Simulation summary

formula  space group  experimental value  functional  remark  heat of formation [eV per atom]
orthorhombic WMoSO3  Amm2, #38  -  revTPSS  doubtful: it includes the strain energy of another functional's geometry  -1.30
Be2Zn6S6TeSe  Pm  -  GGA-PBEsol  -  -0.71
CsErSe4  P4/nbm  -  MACE-MPA-0 (machine-learned potential)  not the ground state  -1.18
ZrSiO4  I41/amd  formation enthalpy -486.4 kcal/mol (tetragonal, 298 K)  GGA-PBE  doubtful: it includes the strain energy of another functional's geometry  -3.09
In5P4As  R3m  -  PET-OMat-S (machine-learned potential)  -  -0.23
Al3Ga3Sb2As4  P3m1  -  PET-OMAD-S (machine-learned potential)  -  -0.26
cubic ordered AlAs0.25P0.75  P-43m, #215  -  GGA-PBEsol  -  -0.53
Y4Sc2InGaN8  Cm  -  PET-OMat-S (machine-learned potential)  -  -1.28